[PBE] Ti5SiN8 in I-4, neutral native nitrogen interstitial, 28-atom cell, from the pure elements: defect formation energy = 1.93 eV
[PBE] K3Cl2Br in P-6m2, neutral native bromine interstitial, 24-atom cell, from the pure elements: defect formation energy = 0.96 eV
[PBE] HfZrTaSe6, neutral Se vacancy (next to 2 Ta and 1 Zr) in a sheet, 27-atom cell, from the pure elements (remark: doubtful: it includes the strain energy of another functional's geometry): defect formation energy = 2.56 eV
[MACE-MPA-0+D3(BJ) (machine-learned potential)] WSSe, neutral sulfur on the selenium site in a sheet, 36-atom cell, from the pure elements: defect formation energy = -0.57 eV
[PBE] HfZrSi2O8 in I-4, neutral silicon vacancy (site 2 of 2), 24-atom cell, from the pure elements (remark: doubtful: it includes the strain energy of another functional's geometry): defect formation energy = 13.43 eV
[SevenNet-l3i5 (machine-learned potential)] HfTi2C3 in P-3m1, neutral oxygen interstitial, 24-atom cell, from the pure elements: defect formation energy = 0.94 eV
[SevenNet-l3i5 (machine-learned potential)] La2Ti2SiO9 in C2/m, neutral silicon on the titanium site (site 1 of 2), 28-atom cell, from the pure elements: defect formation energy = 1.37 eV
[r2SCAN+rVV10] CuBiSCl2 in Cmcm, neutral native sulfur interstitial, 30-atom cell, from the pure elements (remark: doubtful: it includes the strain energy of another functional's geometry): defect formation energy = 1.17 eV
[r2SCAN] Ga3PAsSb in P3m1, neutral gallium vacancy (next to 3 As and 1 Sb), 24-atom cell, from the pure elements (remark: doubtful: it includes the strain energy of another functional's geometry): defect formation energy = 3.20 eV
[PET-OMAD-S (machine-learned potential)] TiNbAl6 in Cmmm, neutral aluminum on the titanium site, 32-atom cell, from the pure elements: defect formation energy = 2.32 eV
[r2SCAN] Nb2CAs MAX phase, neutral carbon vacancy, 32-atom cell, from the pure elements: defect formation energy = 1.87 eV
[MACE-MPA-0 (machine-learned potential)] InGa4AlSb6 in P3m1, neutral antimony on the gallium site (site 4 of 4), 36-atom cell, from the pure elements: defect formation energy = 1.01 eV
[LAK] Si5C4Ge in Cm, neutral Si vacancy (next to 3 C), 30-atom cell, from the pure elements (remark: doubtful: it includes the strain energy of another functional's geometry): defect formation energy = 0.24 eV
[PET-OMat-S (machine-learned potential)] GeSi5N8 in Pm, neutral Si vacancy (site 2 of 5), 28-atom cell, from the pure elements: defect formation energy = 11.23 eV
[PBEsol] ZrTa2C3 in P-3m1, neutral carbon vacancy (next to 6 Ta), 24-atom cell, from the pure elements: defect formation energy = 0.76 eV
[MACE-MPA-0 (machine-learned potential)] In2GaAl2P5 in Cm, neutral indium on the aluminum site (site 1 of 2), 30-atom cell, from the pure elements: defect formation energy = 0.76 eV
[PBEsol] NbMoN2 in P-6m2, neutral H interstitial, 36-atom cell, from the pure elements: defect formation energy = 1.32 eV
[PBE+D3(BJ)] Ga5AlN5P in R3, neutral phosphorus on the nitrogen site (site 3 of 3), 24-atom cell, from the pure elements (remark: doubtful: it includes the strain energy of another functional's geometry): defect formation energy = 2.34 eV
[PBEsol+D3] BeSO4 in I-4, neutral Be vacancy, 30-atom cell, from the pure elements (remark: doubtful: it includes the strain energy of another functional's geometry): defect formation energy = 8.66 eV
[PBE] ScPb2NbO6 in Amm2, neutral O vacancy (next to 2 Sc), 30-atom cell, from the pure elements: defect formation energy = 4.66 eV
[PBEsol] ScAlN2 in C2/m, neutral Al vacancy (site 2 of 2), 24-atom cell, from the pure elements: defect formation energy = 7.73 eV
[PET-OMat-S (machine-learned potential)] Si5C in P-6m2, neutral silicon vacancy (site 1 of 5), 36-atom cell, Si-rich: defect formation energy = 1.88 eV
[PET-MAD-S 1.6 (machine-learned potential)] ZrMoTe4 in P2_1/m, neutral zirconium vacancy, 24-atom cell, from the pure elements (remark: doubtful: it includes the strain energy of another functional's geometry): defect formation energy = 4.56 eV
[rev-vdW-DF2] HfZrGe2O8 in I-4, neutral oxygen vacancy (site 2 of 2), 24-atom cell, from the pure elements (remark: doubtful: it includes the strain energy of another functional's geometry): defect formation energy = 3.94 eV
[PBEsol] Li4Na2HgPb in P4/mmm, neutral mercury vacancy, 32-atom cell, from the pure elements: defect formation energy = 1.31 eV
[optB88-vdW] RuCuAl4 in P4/mmm, neutral ruthenium vacancy, 24-atom cell, from the pure elements (remark: doubtful: it includes the strain energy of another functional's geometry): defect formation energy = 2.32 eV
[PBE+D3(BJ)] Ga2TeSe in P6_3mc, neutral copper interstitial, 72-atom cell, from the pure elements (remark: doubtful): defect formation energy = 1.30 eV
[r2SCAN] Hf2CN in P4/mmm, neutral nitrogen on the carbon site, 32-atom cell, from the pure elements: defect formation energy = -1.52 eV
[PET-MAD-S 1.6 (machine-learned potential)] SnPbGe2Se4 in Pm, neutral copper interstitial, 32-atom cell, from the pure elements (remark: doubtful: it includes the strain energy of another functional's geometry): defect formation energy = 0.48 eV
[PBEsol] Zn2Ga3AlO8 in R-3m, neutral aluminum on the zinc site, 28-atom cell, from the pure elements: defect formation energy = -1.09 eV
[PBEsol] ScTaB4 in Pmmm, neutral hydrogen interstitial, 24-atom cell, from the pure elements: defect formation energy = 1.30 eV
[revPBE] GaAl3O6 in R3, neutral oxygen vacancy (site 1 of 2), 40-atom cell, from the pure elements (remark: doubtful: it includes the strain energy of another functional's geometry): defect formation energy = 5.98 eV